Calculated properties

O2 Si1 in C2, under biaxial strain of -1.5% in the (001) plane by DFT-PBE => longest Si–neighbour distance in the first coordination sphere 1.648 Å, strain perpendicular to the (001) plane 1.119 %
ordered Ge0.5Si2.5C in Pmm2, under biaxial strain of +1% in the (001) plane by DFT-PBE => longest Si–neighbour distance in the first coordination sphere 2.322 Å, strain perpendicular to the (001) plane -0.834 %
Ca3 Se1 Si1 in Imma, under biaxial strain of -3% in the (001) plane by DFT-r2SCAN => longest Si–neighbour distance in the first coordination sphere 3.027 Å, strain perpendicular to the (001) plane 2.627 %
ordered Ge0.75Si0.25O2 in Immm by DFT-PBE => longest Si–neighbour distance in the first coordination sphere 1.882 Å